First-principles data

Compound & System & Theory & Remark & Result \\
\hline
the gas-phase protolysis Al(CH3O)2(CH3) + CH3OH → Al(CH3O)3 + CH4 & - & CCSD(T)//ωB97X-D3(BJ) & the same calculation in ωB97M-V missed its lab check on activation energies & activation enthalpy at 298 K (from separated reactants, singlet path) -7.4 kJ/mol \\
gas-phase reaction MoCp2 + SiH(OSiH3)3 → MoH(Si(OSiH3)3)Cp2 & second reactant: a molecular model of a hydride; surface modeled: silica & r²SCAN-D4//ωB97X-D3(BJ) & not checked against measurements; spin-contaminated & activation enthalpy at 298 K (from separated reactants, singlet path) 11.9 kJ/mol \\
gas-phase protolysis Pt(MeCp)(CH3)I2 + HI → Pt(MeCp)I3 + CH4 & - & PBE0-D3(BJ)//ωB97X-D3(BJ) & the same calculation in ωB97M-V missed its lab check on activation energies & activation enthalpy at 298 K (from separated reactants, singlet path) 116.5 kJ/mol \\
SiHCl(CH2CH3)2 + Zn(C2H5)2 → SiH(CH2CH3)3 + Zn(C2H5)Cl (gas-phase ligand exchange) & - & PBE0-D3(BJ)//ωB97X-D3(BJ) & not checked against measurements & activation enthalpy at 298 K (from separated reactants, singlet path) 91.7 kJ/mol \\
the gas-phase ligand exchange SiH2I2 + Al(N(CH3)2)3 → SiH2IN(CH3)2 + Al(N(CH3)2)2I & - & ωB97M-V//ωB97X-D3(BJ) & not checked against measurements & activation enthalpy at 298 K (from separated reactants, singlet path) -7.7 kJ/mol \\
protonolysis reaction SiCl4(g) + CH3CH2OH(g) → SiCl3OCH2CH3(g) + HCl(g) & - & ωB97M-V//ωB97X-D3(BJ) & this method missed its lab check on activation energies; part of the path wasn't followed, so the barrier may be higher & activation enthalpy at 298 K (from separated reactants, singlet path) 57.3 kJ/mol \\
reaction SiI2(CH3)(N(CH3)2) + HI → SiI3N(CH3)2 + CH4 in the gas phase & - & ωB97M-V//ωB97X-D3(BJ) & this method missed its lab check on activation energies & activation enthalpy at 298 K (from separated reactants, singlet path) 188.2 kJ/mol \\
reaction Mo(C3H5)(C5H5)(CO)2 + SiH(CH3)3 → MoH(C5H5)(CO)2 + Si(CH2CHCH2)(CH3)3 in the gas phase & - & PW6B95-D3(BJ)//ωB97X-D3(BJ) & not checked against measurements & activation enthalpy at 298 K (from separated reactants, singlet path) 165.6 kJ/mol \\
protonolysis reaction Sn(CH3O)(CH3)3(g) + CH3OH(g) → Sn(CH3O)2(CH3)2(g) + CH4(g) & - & ωB97M-V//ωB97X-D3(BJ) & this method missed its lab check on activation energies & activation enthalpy at 298 K (from separated reactants, singlet path) 108.2 kJ/mol \\
InCl3 + SiH2I2 → InCl2I + SiH2ClI (gas-phase ligand exchange) & - & PW6B95-D3(BJ)//ωB97X-D3(BJ) & not checked against measurements & activation enthalpy at 298 K (from separated reactants, singlet path) 15.7 kJ/mol \\
protonolysis reaction SiH2I2(g) + H2O2(g) → SiH2IOOH(g) + HI(g) & - & PBE0-D3(BJ)//ωB97X-D3(BJ) & the same calculation in ωB97M-V missed its lab check on activation energies; part of the path wasn't followed, so the barrier may be higher & activation enthalpy at 298 K (from separated reactants, singlet path) 46.7 kJ/mol \\
SiH2I2 + SiCl(CH3)3 → SiHClI2 + SiH(CH3)3 (gas-phase ligand exchange) & - & CCSD(T)//ωB97X-D3(BJ) & not checked against measurements; its basis overbinds saddles with such heavy atoms, so the barrier is probably too low & activation enthalpy at 298 K (from separated reactants, singlet path) 180.5 kJ/mol \\
protonolysis reaction Al(CH3)(NH2)2(g) + NH3(g) → Al(NH2)3(g) + CH4(g) & - & PBE0-D3(BJ)//ωB97X-D3(BJ) & the same calculation in ωB97M-V missed its lab check on activation energies & activation enthalpy at 298 K (from separated reactants, singlet path) 35.5 kJ/mol \\
protonolysis reaction CrO2Cl2(g) + N2H4(g) → CrO2(NH2NH)Cl(g) + HCl(g) & - & PW6B95-D3(BJ)//ωB97X-D3(BJ) & the same calculation in ωB97M-V missed its lab check on activation energies & activation enthalpy at 298 K (from separated reactants, singlet path) 15.7 kJ/mol \\
gas-phase protolytic ligand exchange between RhF6 and HN(CH3)2 forming Rh(N(CH3)2)F5 and HF & - & r²SCAN-D4//ωB97X-D3(BJ) & the same calculation in ωB97M-V missed its lab check on activation energies & activation enthalpy at 298 K (from separated reactants, quartet path) -56.0 kJ/mol \\
protonolysis reaction TiF2I2(g) + HF(g) → TiF3I(g) + HI(g) & - & PW6B95-D3(BJ)//ωB97X-D3(BJ) & the same calculation in ωB97M-V missed its lab check on activation energies & activation enthalpy at 298 K (from separated reactants, singlet path) 28.7 kJ/mol \\